When monoclinic Pb2SnSTeSe in C2 is calculated with HSE06 (remark: doubtful: the cell and its end members may not have kept one structure), the mixing enthalpy with respect to Imm2 Pb2SnSSe2 and Imm2 Pb2SnSTe2 is 13.02 meV/atom.